Calculated properties

- α-quartz SiO2(10-10) with 7.6 vicinal silanols per nm², ordered monolayer of the silanetriol C6H8O3Si (O-H* + R-Si(OH)3 → O-Si(OH)2R* + H2O, R = phenyl), surface density 3.82 molecules per nm², 2 in each cell: BEEF-vdW on rev-vdW-DF2 geometries (remark: this kind of calculation missed its lab check; such changes were mostly too negative; the silanes aren't cross-linked) surface-dipole contribution to the work function change on coating (vacuum-level step, no band bending) -0.70 eV
- amorphous In-Zn oxide (In:Zn = 5:1), In atom (bonded to 5 O; 3.75 Å from the defect) at interstitial H (charge -1; as a hydroxyl; nearest metals In at 2.5 Å, In at 2.6 Å, In at 2.6 Å, In at 2.8 Å and In at 2.9 Å): LAK on r²SCAN geometries (remark: such values missed their lab check, which had only other elements; a learned potential made the glass; it may ionize in a larger cell; metals trap two of the electrons, and in HSE06 such forms are almost never as stable as charge +1) ¹¹⁵In NMR quadrupolar coupling parameter C_Q -231 MHz
- BiSbTe3 (P2/m), tellurium-site silicon, ordered alloy, Wyckoff 2n, coordinated by 1 Sb and 2 Bi at an average distance of 3.04 Å: HSE shortest Si–Te bond length, q = 0 2.63 Å, Si off-site displacement, q = 0 0.28 Å, shortest Si–Sb bond length, q = -2 2.69 Å, Si off-site displacement, q = -2 0.19 Å
- the transition state of the gas-phase protolysis TaCp(CO)4 + HI → TaI(CO)4 + CpH, singlet path: ωB97X-D3(BJ) d(Ta–C) of the breaking bond 2.34 Å, Mayer bond order of the breaking Ta–C bond 1.91, d(H–I) of the breaking bond 2.33 Å, Mayer bond order of the breaking H–I bond 0.34, distance between the Ta and I atoms of the bond being made 3.95 Å, Mayer bond order of the incipient Ta···I bond 0.16
- amorphous multicomponent oxide with In, Ga and Zn cations in a mole ratio of 10:1:1, O atom (bonded to 3 In and 1 Zn; to 4 In without the defect; 3.05 Å from the defect) at an O vacancy holding one H (charge -1; as H on metal; the missing O was bonded to 4 In; nearest metals In at 2.0 Å, In at 2.4 Å, Zn at 2.6 Å, In at 2.8 Å and In at 2.8 Å): HSE06 on r²SCAN geometries (remark: such values missed their lab check; a learned potential made the glass; it may ionize in a larger cell; metals trap two of the electrons, and in HSE06 such forms are almost never as stable as charge +1; includes a lasting rearrangement of the glass) ¹⁷O quadrupole coupling constant (C_Q) 3.92 MHz
- hydroxylated (0001) slab of wurtzite ZnO (bridging OH: 5.6 nm⁻²), surface O atom (bonded to H and Zn, and to O of the adsorbate; donating an H bond to O; 0.5 Å above the adsorbate-free surface's top heavy atom) beside adsorbed atomic O, 0.92 nm⁻² coverage: r²SCAN ΔSCF on r²SCAN+rVV10 geometries (remark: the slab has an unscreened polarization field; the slab's own field lowers the top's lines by roughly 0.2 eV against the substrate's; a bond of the surface opens; less sure, as electrons probably drifted into a level that the hole pulls down) O 1s core ionization energy (relative to the vacuum level of the surface with no adsorbate, calibrated using one experimental peak) 535.71 eV, O 1s CLS relative to the substrate component 2.44 eV
- Si36O75H6 model of amorphous SiO2 with a 1:6 OH-to-Si ratio, reaction Si-OH + HBr → Si-Br + H2O of one molecule with one Si-OH bond, local geometry of one 1.62 Å bond selected for an energetically low transition state: target Si linked to 4 O, outgoing O to 1 H and 1 Si at 124° relative to the reacting bond: r²SCAN on r²SCAN+rVV10 geometries (remark: the same calculation in r2SCAN+rVV10 missed its lab check on reaction energies; the glass is a bond-switching model) ΔE_rxn (vs. free molecule + empty glass, by-product removed to the gas phase, negative = favourable) 0.31 eV
- aluminium nitride, aluminum-site calcium adjacent to aluminum-site germanium, charge-state-specific ground-state geometry: DD-r²SCAN (remark: not checked against measurements) (1+/0) charge transition level above the VBM 1.23 eV, ∂(ε(+1/0) − E_VBM)/∂P 1 meV/GPa, pressure coefficient of the energy separation from the (+1/0) level up to the CBM 42 meV/GPa
- β-Si3N4(0001) (NH2: 6.0/nm², NH: 6.0/nm²), reaction N-GaEt2* + NH3 + NH3 → N-GaEt(NH2)* + C2H6 + NH3 (co-reactant's ligand exchange; following N-H* + GaEt3 → N-GaEt2* + C2H6; the grafted Ga is bonded to one N and one NH2 of the surface), 1.50 nm² supercell: r²SCAN+rVV10 (remark: not checked against measurements) ΔE_coads, both molecules before reaction, negative if bound -0.83 eV, reaction energy ΔE at the best site sampled, with reactants and products at infinite separation -0.81 eV, net energy change for adsorption plus surface reaction, starting from separated reactants and excluding product desorption -0.83 eV
- vitreous ZrO2, reaction Zr-O + H2S → Zr-SH + H-O of one molecule with one Zr-O bond, at one 2.23 Å bond picked for a low transition state, with the attacked Zr bonded to 6 O, and the leaving O to 4 Zr at angles of 96°, 100° and 121° to the bond, in the product: r²SCAN+rVV10 (remark: a learned potential made the glass; other bonds change too; the attacked bond doesn't fully break) leaving-group distance d(Zr–O_lg) at the attacked Zr 2.46 Å, Zr(attacked)–S(molecule) distance 2.76 Å, S(molecule)–H(transferred) distance 2.25 Å, distance of the transferred hydrogen atom from the leaving oxygen atom 0.99 Å
- monoclinic HfO2 (P21/c), Ta on Hf's site next to Y on Hf's site, in its lowest form at each charge: HSE (remark: the supercell may bias an open shell's anisotropy; not checked against measurements) linear strain dependence of the formation energy under in-plane biaxial tension on (001), defect charge +1, Fermi level pinned at the valence band edge -56 meV/%, formation energy strain slope, uniaxial tension ∥ [100], q = +1, EF − E_VBM = 0 -12 meV/%
- luzonite-type Ga3AlAs4, interstitial silicon, alloy with ordered site occupancies: r²SCAN (remark: the guest may have taken a host atom's site) shortest Si–As bond length, q = +4 2.37 Å
- the reactant complex of the gas-phase protolysis WOF4 + (CH3)2NNH2 → WO(CH3N(CH3)NH)F3 + HF, singlet: ωB97X-D3(BJ) r(H–F) for the bond made in the reaction 2.10 Å, Mayer bond order of the H–F bond formed in the reaction 0.00
- θ-aluminium oxide, aluminum-site hafnium adjacent to aluminum-site magnesium, charge-state-specific ground-state geometry: r²SCAN (remark: its two charges lie on unlike sites or axes; not checked against measurements) (0/1-) charge transition level above the VBM 5.26 eV, ∂(ε(0/-1) − E_VBM)/∂P 8 meV/GPa, pressure coefficient of the energy separation from the (0/-1) level up to the CBM 37 meV/GPa
- TaI5 + H2O2 → Ta(OOH)I4 + HI (gas-phase protonolysis): ωB97X-D3(BJ) Ta-O bond length in the first product (bond formed by the reaction) 1.96 Å, Mayer bond order of the first product's new tantalum–oxygen bond 1.37, Hirshfeld atomic charge of tantalum in product 1 0.41 e, length of the new hydrogen–iodine bond in the second reaction product 1.61 Å, MBO of the newly formed H–I bond in product 2 0.99
- amorphous Hf2Si2O5N2, one triplet O2 molecule, at one cell's bottleneck, in a ring of 6 Si, 4 N and 2 O atoms, centred 2.14 Å from the nearest atom of the undisturbed glass, closest contact O to O 2.30 Å: PBE0-D3(BJ) on r²SCAN+rVV10 geometries (remark: not checked against measurements; a learned potential made the glass; the search can miss sites where the gas takes an electron or reacts; for the intact gas, which may also react with the glass) gas permeation barrier, taken as the maximum insertion energy along the easiest path through the glass with respect to the free gas 1.97 eV, migration barrier from the lowest-energy site to the highest saddle point on the most favorable path through the glass 1.77 eV